First-principles data

| formula | space group | method | result |
|---|---|---|---|
| Hf2TaMn3 | R-3m, rhombohedral | vdW-DF-C09 | near-Fermi-level density of states (DOS, window half-width ≈ 0.2 eV) 0.863 states/eV per atom; spin polarization around the Fermi energy 30.46 %; largest on-site spin moment 1.096 Bohr magnetons |
| WIr2 | C2/m, monoclinic | AM05 | near-Fermi-level density of states (DOS, window half-width ≈ 0.2 eV) 0.834 states/eV per atom |
| Ti4IrCo | P4/mmm | AM05+SOC | near-Fermi-level density of states (DOS, window half-width ≈ 0.2 eV) 0.657 states/eV per atom |
| Nb7Sn | I4/mmm, tetragonal | PBEsol+SOC | near-Fermi-level density of states (DOS, window half-width ≈ 0.2 eV) 1.165 states/eV per atom |
| TaRuGe | P-6m2, hexagonal | PBEsol | near-Fermi-level density of states (DOS, window half-width ≈ 0.2 eV) 0.485 states/eV per atom; mean magnitude of the group velocity on the Fermi surface 5.987 10⁵ m/s; G_VRH 95.17 GPa; E_Hill 252.1 GPa; C11 422.1 GPa; C12 236.4 GPa |
| TiNi3AlGa | Pmm2, orthorhombic | LDA | near-Fermi-level density of states (DOS, window half-width ≈ 0.2 eV) 0.757 states/eV per atom |
| TaCo | Immm, orthorhombic | PBEsol | near-Fermi-level density of states (DOS, window half-width ≈ 0.2 eV) 0.830 states/eV per atom; G_VRH 78.21 GPa; E_Hill 212.4 GPa; total energy with respect to the Pnma structure 54.36 meV per atom; Hill-averaged Poisson ratio 0.358; longitudinal wave velocity of the polycrystalline aggregate 4.979 km/s |
| TcCl6 | P-31m, trigonal | r²SCAN+rVV10 | near-Fermi-level density of states (DOS, window half-width ≈ 0.2 eV) 0.476 states/eV per atom; spin polarization around the Fermi energy 99.95 %; largest on-site spin moment 1.116 Bohr magnetons |